Calculated properties

Formula; Symmetry; Case; Theory; Remark; Result
ordered In0.5Ga0.5O; R-3m, #166; (11-20) surface, t_film = 6.0 Å; r2SCAN+D3(BJ)-ATM; -; ionization energy 4.46 eV
Ti4SnN2O; P-6m2; neutral Ti vacancy (6-fold site), 32-atom cell, from the pure elements; PBEsol; -; formation energy 1.83 eV
Ba3NiO4; R-3c; Ta substituting for Ni, 1 in 4; HSE06; -; "calculated gap between filled and empty levels 1.007 eV; net spin moment of the cell 5 μB; largest spin moment on one atom 1.536 μB"
orthorhombic SiS2; Ibam; Ir substituting for Si, 1 in 16; MS-B86bl; -; "net spin moment of the cell 1.001 μB; largest spin moment on one atom 0.454 μB"
TiRu5Si4; P4/mmm; (110) surface, 8.3 Å film; SOGGA; -; work function 4.81 eV
Ca4GeS5; I4, #79; (100) surface, t_film = 8.9 Å; r2SCAN; -; electron affinity 1.76 eV
ScTi4Ir5; P4/mmm, #123; (101) surface, t_film = 8.7 Å; r2SCAN; -; "mean distance to the nearest neighbour 2.575 Å; distance between the film's outermost nuclei 8.068 Å; shortest distance between two atoms 2.490 Å"
FeCo2Pt; -; (100) slab, approx. thickness 7 Å, Mn instead of the outermost Fe; r2SCAN; -; net magnetic moment 1.93 μB/atom
ScRhPtIn; I-4m2; (100) surface, 8.5 Å film; HSE12s; doubtful: it includes the strain energy of another functional's geometry; surface energy 1.58 J/m2
Tl2VF6; Fm-3m, #225; neutral Tl-on-vanadium antisite defect (Tl_{V}), pure-element reservoirs, 36-atom supercell; PBEsol; -; formation energy 5.32 eV
BaCd; -; (110) film, about 9 Å thick; LDA; -; work function 2.80 eV
Ag2AsS3; Cm, #8; Te on the S site (Te_{S}) (next to 2 Ag and 2 As), 1-in-15 replacement; HSE06; doubtful: the cells may differ in a second way, such as a distortion that only some of them made, so their differences needn't come from the stated change; substitution energy 0.06 eV